DFT results

Formula  Space group  Case  Method  Result
K2LaPmTe4  P2/m  -  r2SCAN+rVV10  volume 37.4 Å³ per atom
Zr2Ni2In  P4/mbm  -  r2SCAN  states at the Fermi level per eV per atom of its element (Zr 4d) 0.68; states at the Fermi level per eV per atom of its element (Ni 3d) 0.32; states at the Fermi level per eV per atom of its element (In 5s) 0.018; states at the Fermi level per eV per atom of its element (In 5p) 0.33
SnCo₆La₁₂  Im3̄  -  r2SCAN  states at Fermi level with spin-orbit coupling 0.64 per eV per atom
AgCaF₆  C2/m  -  r2SCAN  hole mass (at 12° from the normal to the ab plane) 1.5 m_e; hole mass (along b) 5.2 m_e
Rh₄YBa  F4̄3m  -  r2SCAN  states at the Fermi level 0.71 per eV per atom
C₇H₆AgF₃N₂O₂  P1̄  -  r2SCAN with spin–orbit coupling  valence spin splitting 0.00 meV; valence spin splitting coefficient α 0.00 eV Å; conduction spin splitting 0.00 meV; conduction spin splitting coefficient α 0.00 eV Å
TiWP  P-62m  -  r2SCAN  mean Bader charge (Ti) 1.39 e; mean Bader charge (W) 0.05 e; mean Bader charge (P) -1.44 e
InMgAg₂Te₄  I4̄  -  r2SCAN+rVV10  field gradient Vzz (Mg) -0.15 ×10²¹ V/m²; field gradient's asymmetry (Mg) 0.00; quadrupole coupling size (Mg) 0.730 MHz; highest NQR line (Mg) 0.219 MHz; field gradient Vzz (In) -0.64 ×10²¹ V/m²; field gradient's asymmetry (In) 0.00
Pd₆Mg₂H  Fm3̄m  -  r2SCAN  colour CIELAB (L*) 78; colour CIELAB (a*) -1; colour CIELAB (b*) -4; colour CIELAB (C*) 5
MnTl₂Sb₂S₆  C2/m  -  r2SCAN+rVV10  states at Fermi level with spin-orbit coupling 0.40 per eV per atom
La₃O₄Te  P4/mmm  -  r2SCAN  field gradient Vzz (O) -1.03 ×10²¹ V/m²; field gradient's asymmetry (O) 0.56; quadrupole coupling size (O) 0.639 MHz; highest NQR line (O) 0.182 MHz; field gradient Vzz (Te) -54.1 ×10²¹ V/m²; field gradient's asymmetry (Te) 0.00
BaSrZrS4  I4mm  -  r2SCAN+rVV10  volume 26.9 Å³ per atom
TiZrSbP  P6̄m2  -  r2SCAN  bulk modulus 120 GPa
BiCdInS4  Imma  -  r2SCAN+rVV10  nearest neighbours (Cd–S) 2.54 Å; nearest neighbours (In–S) 2.62 Å; nearest neighbours (Bi–S) 2.78 Å
Ra2ZrSnO6  Fm-3m  119Sn Mössbauer spectrum  r2SCAN  isomer shift against CaSnO3 or SnO2 (Sn) 0.12 mm/s; quadrupole splitting (Sn) 0.00 mm/s
PuScO₅  C2/c  -  r2SCAN  volume 13.9 Å³ per atom